Calculated properties

[MS2] SnS2(110) slab (space group I-42d, No. 122), 7.8 Å thick: ionization potential = 6.74 eV [measured: SnS2 (P-3m1): ionisation energy = 6.54 eV]
[BLYP] Ge4H, sheet, with Cl for the outermost H: ionization potential = 5.49 eV
[r2SCAN] In2GaAsSb2(11-20) slab (space group P3m1, No. 156), 8.8 Å thick: ionization potential = 4.87 eV
[PBEsol] Ge2N2O(010) slab (space group Cmc21, No. 36), 5.8 Å thick: ionization potential = 6.45 eV
[PBEsol] rutile HfO2(001) slab (space group P42/mnm, No. 136), 8.0 Å thick: ionization potential = 5.23 eV
[PBE] Sc2Ge2S5, two-dimensional (2D) nanosheet: ionization potential = 6.08 eV
[PBE] BiIr2NbS8, neutral S vacancy (site 5 of 8) in a sheet, 36-atom cell (remark: doubtful): ionization potential = 5.76 eV
[PBEsol+D3(BJ)] CuI-V, two-dimensional (2D) nanosheet, 1L: ionization potential = 4.74 eV [measured: CuI (F-43m): ionisation energy = 6 eV (photoemission threshold)]
[r2SCAN] ordered Ge0.5Si0.5O2(001) slab (space group P21/c, No. 14), 9.3 Å thick: ionization potential = 7.56 eV
[LDA] SnGe2Te3(010) slab (space group Cm, No. 8), 8.6 Å thick: ionization potential = 4.96 eV
[HSE06@PBE] 1T-HfS2 (space group P-3m1), sheet, 1 layer: ionization potential = 6.89 eV
[MS2] ordered AlSe0.5S0.5 (space group R3m, No. 160), two-dimensional (2D) nanosheet, thickness of 2 layers: ionization potential = 6.10 eV
[rev-vdW-DF2] BN (space group P-6m2), sheet, 3 layers: ionization potential = 5.95 eV
[HSE06@PBE] alpha-PbO2-type GeO2(001) slab, 7.2 Å thick: ionization potential = 8.81 eV
[HSE06@PBE] Sb2Se3, two-dimensional (2D) nanosheet: ionization potential = 5.48 eV
[r2SCAN] NaLuS2(11-20) slab (space group R-3m, No. 166), 5.8 Å thick: ionization potential = 4.79 eV